Simulation summary

Crystal; Space group; Theory; Average volume per atom [Å³/atom]
ZnMoO2Br4; C2; r²SCAN+D4; 25.1
OsO2Cl; Cmcm; DFT (r2SCAN); 17.3
CsPd4CdP2; P4/mmm; DFT (r2SCAN); 22.4
RbNbOBr4; C2; r²SCAN+rVV10; 28.2